First-principles data

HSE predicts that interstitial H near the interface of SiO2 on Si(001) under 1.5% biaxial tension (distance to interface 1 = 5.5 Å, in a-SiO2, CN(O) = 1 at q = +1, CN(Si) = 1 at q = -1) (remark: one site in one model; this method missed its lab check) has an isotropic H-1 hyperfine coupling of the atom with the most spin (charge state 0) of 1465.5 MHz.

HSE predicts that H interstitial near the amorphous Al2O3/amorphous InGaZn4O7 interface (distance to interface 1 = 1.2 Å, in a-InGaZn4O7, CN(O) = 1 at q = +1, CN(In) = 1 at q = -1) (remark: one site in one model; this method missed its lab check) has an isotropic H-1 hyperfine coupling of the atom with the most spin (charge state 0) of 1343.6 MHz.

HSE gives a near-interface H interstitial at coherently strained Al0.25Ga0.75N on GaN(0001) (5.3 Å inside GaN from interface 1, where its (0001) Ga face meets Al0.25Ga0.75N, bonds to 1 N in charge state +1 and to 3 Ga in charge state -1) (remark: one site in one model; this method missed its lab check) an isotropic H-1 hyperfine coupling of the atom with the most spin (charge state 0) of 1198.4 MHz.

HSE predicts that H interstitial near the amorphous HfO2/amorphous InGa3Zn2O8 interface (distance to interface 2 = 3.8 Å, in a-HfO2, CN(O) = 1 at q = +1, CN(Hf) = 3 at q = -1) (remark: one site in one model; this method missed its lab check) has an isotropic H-1 hyperfine coupling of the atom with the most spin (charge state 0) of 994.0 MHz.

HSE predicts that H interstitial near the amorphous ZrO2/amorphous Al2O3 interface (distance to interface 1 = 3.3 Å, in a-ZrO2, CN(O) = 1 at q = +1, CN(Zr) = 2 at q = -1) (remark: one site in one model; this method missed its lab check) has an isotropic H-1 hyperfine coupling of the atom with the most spin (charge state 0) of 1159.1 MHz.

HSE predicts that oxygen vacancy with 2 incorporated hydrogen atoms near the interface of amorphous Al2O3 on amorphous InGaZnO4 (at a depth of 0.7 Å in amorphous InGaZnO4 from interface 2) (remark: one site in one model; this method missed its lab check) has an isotropic H-1 hyperfine coupling of the atom with the most spin (charge state +1) of 336.3 MHz.